Computed values

| formula | case | theory | remark | result |
|---|---|---|---|---|
| WOBr₂(ads) → WBr₂(ads) + O(ads) on the W(110) surface | - | optB88-vdW//rev-vdW-DF2 | this method puts whole depositions too far uphill | ΔE_rxn (species adsorbed separately) -0.91 eV |
| rutile TiO₂ supercell (8 formula units) with 3 Zr substituting for Ti | one SQS supercell relaxed to zero stress, Cm symmetry, parent rutile axes, a ≤ b | DFT (LDA) | not checked against measurements; undoped rutile TiO2 comes out much too soft; includes local shifts around the defects | avg. Ti polar shift ∥ a 0.018 Å; site-averaged Ti polar displacement δb 0.058 Å; average polar displacement of Ti along c 0.000 Å |
| Hf₀.₅Zr₀.₅O₂ with the monoclinic P21/c structure, Al acceptors on 6.25% of the cation sublattice, O-site vacancies (1.56%) providing charge compensation | coherent with the (111) plane of the polar phase at -2% biaxial strain, in its own most stable orientation, one SQS supercell (Hf₁₅Zr₁₅Al₂O₆₃) | r2SCAN+rVV10 | the monoclinic phase is strongly distorted | effective coordination number (ECN) of Al 4.9; average bond distance of Al to its bonded neighbors 1.891 Å; effective coordination number (ECN) of Hf 6.3; average bond distance of Hf to its bonded neighbors 2.108 Å; effective coordination number (ECN) of Zr 6.2; average bond distance of Zr to its bonded neighbors 2.114 Å |
| MeOH adsorbed on bare monoclinic HfO2(001) | coverage 0.95 per nm², reacted: split into CH3O (on Hf) and H (on O), 1 O-H bond opened | r2SCAN+rVV10 | the surface is metastable, as it has a lower form; other products may be lower | reaction energy for chemisorption from the gas, with reaction at the surface (negative = exothermic) -2.82 eV |